## HfIr4Al3 [P4/mmm, #123]
DFT (PBEsol) results
elastic constant C33: 331.6 GPa
elastic constant C44: 113.3 GPa
Poisson's ratio (Hill average): 0.303
longitudinal speed of sound in a polycrystal: 5.099 km/s
transverse speed of sound in a polycrystal: 2.711 km/s
elastic Debye temperature: 370.8 K

## CuAg3 [P-6m2, #187]
DFT-LDA results
elastic constant C33: 253.6 GPa
elastic constant C44: 33.87 GPa
Poisson's ratio (Hill average): 0.382
longitudinal speed of sound in a polycrystal: 4.298 km/s
transverse speed of sound in a polycrystal: 1.875 km/s
elastic Debye temperature: 256.2 K

## NbNiGe [P4/nmm, #129]
DFT (PBEsol) results
elastic constant C33: 317.8 GPa
elastic constant C44: 80.15 GPa
Drude plasma energy (mean over directions): 3.633 eV
Drude plasma energy (in the basal plane): 2.980 eV
Drude plasma energy (along c): 4.673 eV
resistivity times mean free path, ρλ (mean over directions): 11.93 10⁻¹⁶ Ω m²

## TiRhZn [P-3m1, #164]
DFT (PBEsol) results
elastic constant C33: 296.3 GPa
elastic constant C44: 29.56 GPa
Drude plasma energy (mean over directions): 3.116 eV
Drude plasma energy (in the basal plane): 3.284 eV
Drude plasma energy (along c): 2.751 eV
resistivity times mean free path, ρλ (mean over directions): 18.57 10⁻¹⁶ Ω m²

## CrNi3Zn2 [P4/mmm, #123]
DFT (PBEsol) results
elastic constant C33: 260.3 GPa
elastic constant C44: 127.6 GPa
Poisson's ratio (Hill average): 0.300
longitudinal speed of sound in a polycrystal: 5.992 km/s
transverse speed of sound in a polycrystal: 3.203 km/s
elastic Debye temperature: 476.2 K

## PtRuNi2Si2 [P4mm, #99]
DFT (PBEsol) results
elastic constant C33: 395.1 GPa
elastic constant C44: 86.77 GPa
Poisson's ratio (Hill average): 0.376

## KLi2VSe4 [I-42m, #121]
DFT (PBEsol) results
elastic constant C33: 26.42 GPa
elastic constant C44: 7.80 GPa
highest zone-centre vibration of the computed cell: 364.4 cm⁻¹
Poisson's ratio (Hill average): 0.334
longitudinal speed of sound in a polycrystal: 3.243 km/s
transverse speed of sound in a polycrystal: 1.618 km/s

## HfPt2Te6 [R-3]
rev-vdW-DF2 results
elastic constant C33: 21.71 GPa
elastic constant C44: 11.56 GPa
Poisson's ratio (Hill average): 0.289

## LaAuAs [P63/mmc, #194]
DFT (PBEsol) results
elastic constant C33: 104.5 GPa
elastic constant C44: 44.53 GPa
Poisson's ratio (Hill average): 0.305
longitudinal speed of sound in a polycrystal: 3.883 km/s
transverse speed of sound in a polycrystal: 2.058 km/s
elastic Debye temperature: 240.5 K

## ordered Hf0.5Zr1.5NbN3 [P-6m2, #187]
DFT (PBEsol) results
elastic constant C33: 565.5 GPa
elastic constant C44: 137.6 GPa
Poisson's ratio (Hill average): 0.261
longitudinal speed of sound in a polycrystal: 7.559 km/s
transverse speed of sound in a polycrystal: 4.299 km/s
elastic Debye temperature: 635.3 K

## ordered Ta2Mo0.5W2.5 [P4/mmm, #123]
DFT (PBEsol) results
elastic constant C33: 439.4 GPa
elastic constant C44: 94.03 GPa
Poisson's ratio (Hill average): 0.332
longitudinal speed of sound in a polycrystal: 4.807 km/s
transverse speed of sound in a polycrystal: 2.412 km/s
elastic Debye temperature: 317.7 K

## CaMnCoP2 [I-4m2, #119]
DFT (r2SCAN) results
elastic constant C33: 73.12 GPa
elastic constant C44: 77.49 GPa
Poisson's ratio (Hill average): 0.170
longitudinal speed of sound in a polycrystal: 6.277 km/s
transverse speed of sound in a polycrystal: 3.958 km/s
elastic Debye temperature: 530.3 K

## In3GaNSb3 [R3m, #160]
DFT (PBEsol) results
elastic constant C33: 101.5 GPa
elastic constant C44: 18.58 GPa
Poisson's ratio (Hill average): 0.347
Vickers hardness (empirical estimate): 2.604 GPa
longitudinal speed of sound in a polycrystal: 3.527 km/s
transverse speed of sound in a polycrystal: 1.709 km/s

## Co5Al4Sn [P4/mmm, #123]
DFT (r2SCAN) results
elastic constant C33: 294.1 GPa
elastic constant C44: 97.77 GPa
Poisson's ratio (Hill average): 0.268
longitudinal speed of sound in a polycrystal: 6.741 km/s
transverse speed of sound in a polycrystal: 3.796 km/s
elastic Debye temperature: 549.5 K

## LaSi2TaO8 [I-4m2, #119]
DFT (PBEsol) results
elastic constant C33: 452.2 GPa
elastic constant C44: 59.69 GPa
Poisson's ratio (Hill average): 0.336
longitudinal speed of sound in a polycrystal: 6.978 km/s
transverse speed of sound in a polycrystal: 3.469 km/s
elastic Debye temperature: 509.9 K

## KYF4 [P4/mmm, #123]
DFT (PBEsol) results
elastic constant C33: 103.7 GPa
elastic constant C44: 25.97 GPa
Poisson's ratio (Hill average): 0.275
longitudinal speed of sound in a polycrystal: 5.578 km/s
transverse speed of sound in a polycrystal: 3.105 km/s
elastic Debye temperature: 417.8 K

## MgLi2TiSe4 [I-4, #82]
DFT (PBEsol) results
elastic constant C33: 41.59 GPa
elastic constant C44: 12.33 GPa
highest zone-centre vibration of the computed cell: 344.8 cm⁻¹
Poisson's ratio (Hill average): 0.365
longitudinal speed of sound in a polycrystal: 3.659 km/s
transverse speed of sound in a polycrystal: 1.685 km/s

## MoSiC2 [P63mc, #186]
DFT (PBEsol) results
elastic constant C33: 453.3 GPa
elastic constant C44: 75.94 GPa
Poisson's ratio (Hill average): 0.301
longitudinal speed of sound in a polycrystal: 8.216 km/s
transverse speed of sound in a polycrystal: 4.387 km/s
elastic Debye temperature: 646.8 K

## NiCo2Ge2 [P3m1]
hybrid DFT (HSE06) results
elastic constant C33: 386.0 GPa
elastic constant C44: 61.19 GPa
Poisson's ratio (Hill average): 0.321
longitudinal speed of sound in a polycrystal: 5.862 km/s
transverse speed of sound in a polycrystal: 3.013 km/s
elastic Debye temperature: 433.7 K

## ordered Sn0.5Ge0.5C3 [P3m1, #156]
hybrid DFT (HSE06) results
elastic constant C33: 655.2 GPa
elastic constant C44: 136.0 GPa
Poisson's ratio (Hill average): 0.245
longitudinal speed of sound in a polycrystal: 8.460 km/s
transverse speed of sound in a polycrystal: 4.916 km/s
elastic Debye temperature: 762.4 K

## CaPtGeSi2 [I4mm]
hybrid DFT (HSE06) results
elastic constant C33: 180.7 GPa
elastic constant C44: 51.03 GPa
Poisson's ratio (Hill average): 0.311
longitudinal speed of sound in a polycrystal: 5.030 km/s
transverse speed of sound in a polycrystal: 2.636 km/s
elastic Debye temperature: 333.2 K

## MgLaIrGe2 [I-4m2, #119]
hybrid DFT (HSE06) results
elastic constant C33: 196.3 GPa
elastic constant C44: 77.35 GPa
Poisson's ratio (Hill average): 0.257
longitudinal speed of sound in a polycrystal: 4.772 km/s
transverse speed of sound in a polycrystal: 2.729 km/s
elastic Debye temperature: 335.3 K

## PbGe5 [P-4m2, #115]
hybrid DFT (HSE06) results
elastic constant C33: 97.62 GPa
elastic constant C44: 46.05 GPa
Poisson's ratio (Hill average): 0.237
longitudinal speed of sound in a polycrystal: 4.214 km/s
transverse speed of sound in a polycrystal: 2.474 km/s
elastic Debye temperature: 276.8 K

## ZrW2Mo5 [I4/mmm, #139]
hybrid DFT (HSE06) results
elastic constant C33: 475.9 GPa
elastic constant C44: 96.37 GPa
Poisson's ratio (Hill average): 0.305
longitudinal speed of sound in a polycrystal: 5.878 km/s
transverse speed of sound in a polycrystal: 3.112 km/s
elastic Debye temperature: 410.3 K

## Ti3RuAl2N2 [P3m1]
DFT (PBEsol) results
elastic constant C33: 301.6 GPa
elastic constant C44: 105.3 GPa
Poisson's ratio (Hill average): 0.249
longitudinal speed of sound in a polycrystal: 7.484 km/s
transverse speed of sound in a polycrystal: 4.324 km/s
elastic Debye temperature: 609.1 K

## SrPt2B2C [I4/mmm, #139]
DFT (PBEsol) results
elastic constant C33: 316.1 GPa
elastic constant C44: 66.34 GPa
Drude plasma energy (mean over directions): 3.774 eV
Drude plasma energy (in the basal plane): 3.582 eV
Drude plasma energy (along c): 4.131 eV
resistivity times mean free path, ρλ (mean over directions): 25.73 10⁻¹⁶ Ω m²

## scheelite-type ScVO4 [I41/a, #88]
DFT (PBEsol) results
elastic constant C33: 235.1 GPa
elastic constant C44: 44.50 GPa
Poisson's ratio (Hill average): 0.395
longitudinal speed of sound in a polycrystal: 7.229 km/s
transverse speed of sound in a polycrystal: 3.008 km/s
elastic Debye temperature: 465.2 K

## Nb4B2SnAs [P-6m2, #187]
DFT (PBEsol) results
elastic constant C33: 302.6 GPa
elastic constant C44: 154.0 GPa
Poisson's ratio (Hill average): 0.252
longitudinal speed of sound in a polycrystal: 6.408 km/s
transverse speed of sound in a polycrystal: 3.692 km/s
elastic Debye temperature: 491.4 K

## MgY2ScP [P4/mmm, #123]
HISS results
elastic constant C33: 148.8 GPa
elastic constant C44: 36.62 GPa
Poisson's ratio (Hill average): 0.213
longitudinal speed of sound in a polycrystal: 6.108 km/s
transverse speed of sound in a polycrystal: 3.690 km/s
elastic Debye temperature: 399.2 K

## Pb4CdS5 [R-3m, #166]
revPBE0 results
elastic constant C33: 89.35 GPa
elastic constant C44: 25.98 GPa
Poisson's ratio (Hill average): 0.341
longitudinal speed of sound in a polycrystal: 3.476 km/s
transverse speed of sound in a polycrystal: 1.708 km/s
elastic Debye temperature: 193.5 K

## NbRu3Si4 [R3]
DFT (PBEsol) results
elastic constant C33: 410.9 GPa
elastic constant C44: 81.34 GPa
Poisson's ratio (Hill average): 0.302
longitudinal speed of sound in a polycrystal: 6.750 km/s
transverse speed of sound in a polycrystal: 3.596 km/s
elastic Debye temperature: 502.2 K

## HfZrGeN [P-6m2, #187]
DFT (PBEsol) results
elastic constant C33: 275.5 GPa
elastic constant C44: 127.7 GPa
Poisson's ratio (Hill average): 0.294
longitudinal speed of sound in a polycrystal: 5.418 km/s
transverse speed of sound in a polycrystal: 2.925 km/s
elastic Debye temperature: 392.6 K